DFT results

Compound  System  Method  Remark  Average length of the stretching bonds [Å]
SiO2(101) (α-cristobalite, 4.9 single silanols/nm²)  band of the symmetric C-H stretch of CH3 bonded to N (4 modes per cell) at the reacting site after the step O-H* + SiMe2(NMe2)2 → O-SiMe(NMe2)2* + CH4, in-plane cell area of 1.6 nm²  rev-vdW-DF2  the product may have lower forms  1.108